crystal & symmetry & system & method & result \\
\hline
tetragonal Sc$_5$In$_2$N$_7$ & I4/mmm & -0.75% (001) biaxial strain & DFT-PBEsol & atomic volume 12 A^3/atom \\
tetragonal Li$_4$AsH & I4$_1$/a & - & WC & harmonic average of the effective mass of holes over crystal directions 0.878 m0; Hill shear modulus 11.97 GPa; VRH Young's modulus 31.59 GPa; elastic tensor component C$_{11}$ 40.72 GPa; elastic tensor component C$_{12}$ 23.35 GPa \\